orthorhombic FeRuIrMgC [Pmmm, #47] was studied in PBEsol (remark: not the ground state), where its formation energy equals 0.0 eV/atom.
Within r2SCAN, monoclinic NbTaTi₁₀ [C2/m, #12] (+2.4% biaxial strain in the (001) plane) is found to have a longest distance from Ta to its first shell of neighbours of 2.961 Å and a strain normal to the (001) plane of -3.938 %.
Within r2SCAN, orthorhombic Al₄N₂AsSb [Pmm2, #25] (+2% biaxial strain in the (100) plane) is found to have a density of states within about 0.2 eV of the Fermi level of 0.181 states/eV per atom.
trigonal Rh₂MgBa₃O₈ [P3̄m1, #164] was studied in MS-PBEl, where its calculated band gap equals 0.0 eV.
Within SOGGA, Ga2ScB3N6 [P-62m] (on the lattice of Ga2AlB3N6) (remark: doubtful) is found to have a hole mass (harmonic mean over directions) of 0.967 m_e.
monoclinic GeCu₂O₄ [C2/c, #15] (-1% biaxial strain in the (110) plane) was studied in r2SCAN, where its magnetic moment equals 0.0 μB/atom.
bismuthinite (Bi2S3) [Pnma] (at 2 GPa) was studied in r²SCAN+D3(BJ), where its longest distance from S to its first shell of neighbours equals 2.977 Å and its change in volume equals -4.724 %.
Within AM05, trigonal Ga₃Au₄Sb₃ [P3m1, #156] is found to have a volume of 22 Å³/atom.
Within PET-OMat-S (machine-learned potential), cubic IrMnMoGe [F4̄3m, #216] is found to have a bulk modulus of 219 GPa.
paraelectric TaLiO₃ was studied in r2SCAN, where its bulk modulus equals 165 GPa. As measured, TaLiO3 (trigonal, R3c) has a bulk modulus of 126.36 GPa (298 K, Hill average of measured adiabatic single-crystal elastic constants).
Within PET-OMat-S (machine-learned potential), trigonal Hf₇TaN₄ [P3m1, #156] (-0.8% biaxial strain in the (0001) plane) is found to have a volume of 15 Å³/atom.
orthorhombic PtRuY [Imma, #74] was studied in r2SCAN, where its formation energy equals -0.8 eV/atom.